Computed values

Within HSE, H at an interstitial site paired with a substitutional Sn impurity at the Ga site (Hᵢ–Sn_Ga) in gallium nitride (charge +1, spin 1/2, about Cs symmetry, nucleus: Ga with 4 N at 1.93 to 1.95 Å, 3.27 Å from the atom with the most spin, mean of 2 alike) (remark: this charge is never the stable one; the isotropic part lacks core polarization) is found to have a ⁶⁹Ga principal hyperfine coupling constant (smallest in magnitude) of 28.4 MHz, an intermediate-magnitude principal value of the ⁶⁹Ga hyperfine tensor of 29.2 MHz and a gallium-69 hyperfine parameter along the principal axis of strongest coupling of 38.1 MHz.